{"formula": "Fr2TlAsCl6", "sg": "Fm-3m", "xc": "r2SCAN shifted to the HSE06 gap with spin–orbit coupling", "linear absorption coefficient (direct transitions, 589 nm) [per μm]": 3.9, "theoretical maximum power conversion efficiency of a 0.5 μm thick solar cell from direct absorption [%]": 27.4}
{"formula": "SrThN2", "sg": "R-3m", "xc": "r²SCAN", "magnitude of the Th quadrupole coupling constant [MHz]": 2637, "highest-frequency Th NQR line [MHz]": 791, "N-site V_zz [×10²¹ V/m²]": 1.07, "EFG asymmetry (N)": 0.00, "magnitude of the N quadrupole coupling constant [MHz]": 0.530, "highest-frequency N NQR line [MHz]": 0.397}
{"formula": "Li3Y2NpSe6", "sg": "C2/m", "xc": "r2SCAN shifted to the HSE06 gap", "refractive index along c* at a wavelength of 589 nm": 2.46, "refractive index n along [100] at λ = 589 nm": 2.90, "refractive index n along [010] at λ = 589 nm": 2.92}
{"formula": "lithium hexafluoroantimonate", "sg": "R-3", "xc": "r²SCAN", "in-plane electron effective mass m*_ab [mₑ]": 1.1, "electron m* (∥ c) [mₑ]": 0.97}
{"formula": "CuAu4Al", "sg": "Cmmm", "xc": "r²SCAN", "reflectance at a wavelength of 450 nm [%]": 62, "reflectance at a wavelength of 550 nm [%]": 71, "reflectance at a wavelength of 633 nm [%]": 84, "reflectance at a wavelength of 650 nm [%]": 85}
{"formula": "CrPd3Pt4", "sg": "I4/mmm", "xc": "r²SCAN", "calculated band-gap energy [eV]": 0.00}
{"formula": "Mg2Ga3Al3", "sg": "Pmmm", "xc": "r²SCAN", "real part ε_1 of the complex permittivity for 633 nm light": -43, "imaginary relative permittivity (2nk) at 633 nm": 32}
{"formula": "CaCu5-type LaCu5", "sg": "P6/mmm", "xc": "r²SCAN", "cell volume per atom [A^3/atom]": 15.5}